Calculated properties

With r²SCAN+rVV10, we obtain for monoclinic K$_2$Au$_2$ThTe$_4$ in C2/m a quadrupole coupling size (Th) of 1018 MHz and a highest NQR line (Th) of 291 MHz.

Calculations on BaCeZn2Si2 in P-3m1 with r2SCAN yield a quadrupole coupling size (Zn) of 19.8 MHz, a highest NQR line (Zn) of 5.95 MHz, a field gradient Vzz (Si) of -0.99 ×10²¹ V/m² and a field gradient's asymmetry (Si) of 0.00.

With r²SCAN+rVV10, we obtain for orthorhombic Fr$_2$SiAs$_2$ in Ibam a quadrupole coupling size (As) of 123 MHz and a highest NQR line (As) of 70.5 MHz.

With r2SCAN, we obtain for monoclinic Li$_4$GaSbO$_6$ in C2 a quadrupole coupling size (Sb) of 29.9 MHz and a highest NQR line (Sb) of 7.97 MHz.